Q: What does DFT-HSE06 give for ZrTiS3Se [P3m1]?
A: The theoretical energy gap is 0.68 eV.